Calculated properties

* C1 W1 (P-6m2), freestanding (0001) thin film (t = 0.71 nm), conduction along [11-20] at 300 K, ordered array of 6.8 nitrogen adatoms per nm² on the upper face of 5 atomic layers ending in tungsten on both sides: PBEsol on rescaled r²SCAN geometries (remark: not checked against measurements) G_ball/W 6.14 G₀/nm, Sharvin conductance per unit area 0.673 ×10¹⁵ S/m², bulk-normalized ballistic conductance per area 2.22, conductivity relative to bulk at the same constant relaxation time 1.99, ballistic conductance relative to the clean film along the same crystal direction 1.07
* Hf1 Si2 (Cmcm), freestanding (110) thin film (t = 1.89 nm), 32 atomic planes, both surfaces truncated at the Si plane 0.38 Å above the next Si plane, current in the [001] direction at 300 K: DFT-r2SCAN (remark: not checked against measurements) G_ball/W 6.00 G₀/nm, Sharvin conductance per unit area 0.246 ×10¹⁵ S/m², bulk-normalized ballistic conductance per area 0.588, conductivity relative to bulk at the same constant relaxation time 0.298